First-principles data

Ba₈MnFe₃S₁₆ (space group Pm, no. 6) by r2SCAN+rVV10 (remark: the magnetic order is undecided) -> magnetic moment 0.22 μB per atom
CaAl2O4 (space group P21/c) by r2SCAN meta-GGA -> magnetic moment 0.00 μB per atom